Compound	Symmetry	System	Method	Remark	Result
Ge7SiC4	P3m1, #156	-	HISS	-	DOS near E_F (about ±0.4 eV) 0.117 states/eV per atom
zirconium titanium silicide ZrTiSi	I4/mmm, #139	-	OFR2	-	DOS near E_F (about ±0.2 eV) 0.962 states/eV per atom
Ag4Co3IrTe8	R-3m	-	r2SCAN	-	formation energy per atom -0.06 eV per atom
CuAlSTe	Cc, #9	point defect Sb_Te, substituted fraction x = 1/8	r2SCAN+D3(BJ)	-	total spin magnetic moment of the cell 1 μB; largest atomic spin magnetic moment 0.182 μB
lithium sulfide Li2S	P63/mmc, #194	(11-20) slab, 3.9 Å thick	r2SCAN	-	distance between the top and bottom atomic planes of the slab 1.769 Å
ZrTa3Ir4Si4	Pm	-	LDA	-	DOS near E_F (about ±0.4 eV) 0.422 states/eV per atom
copper zinc oxide Cu2ZnO4	R3m, #160	neutral point defect v_O (site 1 of 4), 28-atom cell, chemical potentials of the pure elements	r2SCAN+rVV10	-	formation energy E_f 0.58 eV
titanium tantalum oxide TiTa3O6	R-3, #148	-	HISS	-	calculated maximum gap around the Fermi energy 1.528 eV; calculated gap between the highest occupied and lowest unoccupied levels 1.528 eV
iridium aluminum fluoride IrAlF6	R-3, #148	(10-10) slab, 4.3 Å thick	HSE06	-	calculated E_g (direct) 2.944 eV
scheelite-type ZrGeO4	-	point defect Si_Ge, 10% Si-doped	r2SCAN	-	lattice parameter along the a axis 4.865 Å; c lattice constant 10.59 Å; avg. dopant–NN distance (4 neighbors) 1.663 Å; relative change in volume per atom -0.587 %
Fe-Pd-Ni compound Fe4PdNi5	Pmmm, #47	neutral point defect v_Fe (next to 3 Fe, 8 Ni and 1 Pd), 40-atom cell, chemical potentials of the pure elements	r2SCAN	-	formation energy E_f 1.90 eV
In4Ga2Se5S	P3m1, #156	neutral point defect S_Se (site 2 of 5), 36-atom cell, chemical potentials of the pure elements	MS1	doubtful: it includes the strain energy of another functional's geometry	formation energy E_f -0.15 eV
Sc2Co3Al	P63/mmc	(10-10) surface, 4.3 Å film	PBEsol	-	DOS near E_F (about ±0.2 eV) 1.274 states/eV per atom; spin polarisation near the Fermi level -57.44 %; largest atomic spin magnetic moment 1.253 μB
Co8BC3	C2/m	-	r2SCAN	doubtful: the cells may be in different spin or electronic states, so their differences needn't come from the stated change	bulk modulus K 223 GPa
La2SeSTe4	Amm2, #38	isolated sheet, 2-layer	LDA	doubtful: the differences between the cells may be largely numerical noise or rounding	electron work function 5.10 eV
gold oxide Au3O4	P21/c, #14	point defect Pt_Au (site 2 of 2), substituted fraction x = 1/12	r2SCAN	-	DOS near E_F (about ±0.4 eV) 0.336 states/eV per atom
orthorhombic perovskite SrSnO3	Pnma, #62	point defect Ca_Sr, substituted fraction x = 1/8	PBEsol+D3	doubtful: it includes the strain energy of another functional's geometry	substitution energy E_sub 0.13 eV
magnesium chromium cobalt sulfide Mg2CrCo3S8	R-3m, #166	neutral point defect Cr_Co, 28-atom cell, chemical potentials of the pure elements	HSE06	not the ground state; doubtful: it includes the strain energy of another functional's geometry	formation energy E_f -1.37 eV
Sc2SbS	R3m, #160	neutral point defect v_S, 28-atom host supercell	r2SCAN	-	average outward displacement of the defect's nearest neighbors 0.066 Å; maximum change in position of a host atom 0.078 Å
lithium copper indium selenide LiCuIn2Se4	I-42m, #121	neutral point defect v_Se, 32-atom host supercell	r2SCAN	-	average outward displacement of the defect's nearest neighbors -0.029 Å; maximum change in position of a host atom 0.572 Å
Mg-Pt-Sn compound MgPt6Sn	P4/mmm, #123	neutral point defect v_Pt (next to 2 Mg, 8 Pt and 2 Sn), 32-atom cell, chemical potentials of the pure elements	r2SCAN+rVV10	-	formation energy E_f 1.44 eV
WMo3S4Se4	Pmm2, #25	point defect Bi_Se (next to 3 Mo), substituted fraction x = 1/8	LDA	doubtful: the moment doesn't fit the electron count, so bands are partly filled on this k-mesh	total spin magnetic moment of the cell 0.691 μB; largest atomic spin magnetic moment 0.132 μB
Cu3Au-type NbIr3	-	point defect Li_Nb, substituted fraction x = 1/8	r2SCAN+SOC	doubtful: it includes the strain energy of another functional's geometry	substitution energy E_sub 2.30 eV
Rh-In-Ga compound Rh3In3Ga	R-3m, #166	-	MACE-MPA-0 (machine-learned potential)	-	modulus of rigidity (Hill average) 42.82 GPa; Hill-averaged Young's modulus 114.4 GPa; second-order elastic constant C11 188.2 GPa; second-order elastic constant C12 89.88 GPa; second-order elastic constant C13 74.31 GPa; second-order elastic constant C33 192.4 GPa
potassium lithium zirconium telluride K2Li2ZrTe4	C2, #5	point defect Y_Zr, substituted fraction x = 1/4	HSE06	-	calculated maximum gap around the Fermi energy 2.079 eV; calculated gap between the highest occupied and lowest unoccupied levels 0.000 eV
Rh-Zn compound RhZn15	P312, #149	neutral point defect v_Zn (site 2 of 5), Rh-rich case, periodic cell with 48 atoms	r2SCAN	-	formation energy E_f 0.08 eV
indium cobalt fluoride InCoF6	R-3, #148	neutral point defect Co_In, 32-atom host supercell	r2SCAN	-	average outward displacement of the defect's nearest neighbors -0.149 Å; maximum change in position of a host atom 0.200 Å
francium sodium iodide Fr2Na3I5	C2/m, #12	(010) slab, 9.9 Å thick	PBEsol	-	VBM depth below vacuum 5.14 eV
Mo-Rh compound Mo3Rh5	Amm2, #38	neutral point defect v_Mo (site 3 of 3), Mo-rich case, periodic cell with 32 atoms	r2SCAN+rVV10	-	formation energy E_f 2.63 eV
calcium zirconium nickel antimonide CaZrNi2Sb2	R3m, #160	(11-20) slab, 8.7 Å thick	r2SCAN	-	surface energy γ 1.33 J/m^2
cadmium mercury zinc telluride Cd3HgZn2Te6	P1, #1	-	HSE06	-	calculated maximum gap around the Fermi energy 1.285 eV; calculated gap between the highest occupied and lowest unoccupied levels 1.285 eV
Mo6GaSi	Pm-3	Nb substituting for Mo, 1 in 24	MACE-MPA-0 (machine-learned potential)	-	substitution energy E_sub -0.25 eV